Computed values

Si2Cl6_ad on the mixed Co–Si termination of CoSi(100) already covered by Si adatoms at an areal density of 13.7 nm⁻², lateral cell area: 1.17 nm² | rev-vdW-DF2 | longest Cl-Si bond length in the adsorbate 2.06 Å | Si–Si bond length in the adsorbate 2.36 Å
SiHCl3 adsorbed on the Si-terminated Mo3Si(110) surface pre-covered by 7.4 Br nm⁻², lateral cell area: 1.35 nm² | rev-vdW-DF2 | longest Cl-Si bond length in the adsorbate 2.05 Å | Si–H bond length in the adsorbate 1.47 Å
SiH2Cl2 adsorbed on Si-terminated CoSi2(111) precovered with 2.7 Me-amd per nm², 1.49 nm² cell, Me-amd: N,N'-dimethylacetamidinate | rev-vdW-DF2 (remark: the layer has a lower arrangement that the search missed) | longest Cl-Si bond length in the adsorbate 2.11 Å | Si–H bond length in the adsorbate 1.48 Å
SiCl4 adsorbed on Si-terminated C54-TiSi2(111) precovered with 8.8 Br per nm², 1.36 nm² cell | rev-vdW-DF2 (remark: the surface itself rearranges; the layer has a lower arrangement that the search missed; may include a further rebuilding of the surface; the layer is metastable) | longest Cl-Si bond length in the adsorbate 2.04 Å